Calculated properties

Q: What does HSE06 ΔSCF on r2SCAN+rVV10 geometries give for an F atom (in F5Mo; bonded to Mo; F-Mo 1.87 Å) of reacted MoF6 (split into F5Mo (on O) and F (on Hf)) on aminated m-HfO2(001) with 3.8 bridging NH2/nm² and 3.8 bridging OH/nm² (adsorbate coverage of 0.95 per nm²) (remark: its lab check passed, but had no case like this; the surface is metastable, as it has a lower form; other products may be lower; less sure, as electrons probably drifted into a level that the hole pulls down)?
A: The EB(F 1s) (adsorbate-free surface E_vac = 0, calibrated to one experimental line) is 688.72 eV.

Q: What does HISS give for an interfacial N dangling bond backed by three Ga, with F added, in Al2SiO5/GaN(0001) (1.2 Å deep in GaN, interface 2, N-face (000-1) GaN/Al2SiO5) (remark: one site in one model; the site was built around H, so may be tight; a lower structure may be missing; not checked against measurements)?
A: The fluorine binding energy (positive when bound, relative to the free atom) for a charge-conserving reaction at q = 0 is 2.54 eV and the fluorine binding energy referenced to the free atom (Fermi energy at the GaN valence-band maximum, positive if favourable) is 2.54 eV.

Q: What does binary-encounter-Bethe (BEB) theory on Hartree-Fock orbitals with an ωB97M-V threshold give for gaseous GeMe3(NiPr2) (name: (diisopropylamino)trimethylgermane) (remark: this method missed its lab check)?
A: The σ_max (total electron-impact ionization) is 30.3 Å².

Task: estimate the r2SCAN-D4//ωB97X-D3(BJ) result for the gas-phase abstraction Cu(P(CH3)3)(acac) + H → Cu(P(CH2)(CH3)2)(acac) + H2 (acac: acetylacetonate) (remark: the same calculation in ωB97M-V missed its lab check on activation energies).
Answer: ΔH‡ (298 K, doublet path, vs. separated reactants) -1.0 kJ/mol